Computed values

1. Ba2AuBi (Fm-3m): r²SCAN+rVV10 mean Bader charge (Ba) 1.28 e, mean Bader charge (Au) -1.03 e, mean Bader charge (Bi) -1.52 e
2. MgVP2O7 (P21/c): r²SCAN+U quadrupole coupling size (V) 2.03 MHz, highest NQR line (V) 0.398 MHz